The (100) face of OsCs2O2Cl4 in No. 139 (3.6 Å thick film) was studied in r2SCAN+rVV10, where its ionisation energy equals 5.96 eV.
The (11-20) face of CuSr2O2Br in No. 166 (8.0 Å thick film) was studied in DFT-r2SCAN, where its ionisation energy equals 3.28 eV.
Within DFT-HSE06, the (11-20) face of zinc indium oxide (Zn2In2O5) in No. 160 (6.9 Å thick film) is found to have an ionisation energy of 6.63 eV.
The (110) face of cobalt indium oxide (Co3In2O8) in No. 12 (9.9 Å thick film) was studied in DFT-HSE06 (remark: doubtful), where its ionisation energy equals 5.66 eV.
The (11-20) surface of CdZn4Se4Te in R3m (4.1 Å film) was studied in SOGGA, where its ionisation energy equals 5.71 eV.
Within DFT-HSE06, the (010) face of double perovskite NbLa2LiO6 (5.8 Å thick film) is found to have an ionisation energy of 6.09 eV.
Within DFT (LDA), the (100) surface of LaAgOSe in P4/nmm (10.2 Å film) is found to have an ionisation energy of 3.97 eV.
The (100) surface of MgCd4O5 in I-4 (3.9 Å film) was studied in vdW-DF-cx, where its ionisation energy equals 5.70 eV.
The (100) face of uranium oxide (UO3) in No. 19 (13.0 Å thick film) was studied in PBEsol+U, where its ionisation energy equals 6.85 eV.
Within HISS, the (100) face of gallium aluminum nitride (GaAl2N3) in No. 119 (4.7 Å thick film) is found to have an ionisation energy of 6.43 eV.
The (001) surface of IrInO4 in P21/c (5.2 Å film) was studied in DFT-PBEsol, where its ionisation energy equals 5.87 eV.
Within optB86b-vdW, a slab cut parallel to the (11-20) plane of AlZnPS (around 13 Å in thickness, indices relative to the ordered structure's axes, outermost P exchanged for As) is found to have an ionisation energy of 5.89 eV.
The (010) surface of In3AlN3P in Cm (7.1 Å film) was studied in DFT-r2SCAN, where its ionisation energy equals 4.47 eV.
Within HSE06+D3, a nanosheet of Zr3S2Se3Te in No. 8 (layer count 2) is found to have an ionisation energy of 5.56 eV.
The (010) face of beryllium zinc sulfide (BeZnS2) in No. 8 (3.6 Å thick film) was studied in DFT-PBEsol, where its ionisation energy equals 6.41 eV.
The (11-20) face of scandium indium gallium nitride (ScIn3GaN5) in No. 160 (6.9 Å thick film) was studied in DFT-r2SCAN, where its ionisation energy equals 5.00 eV.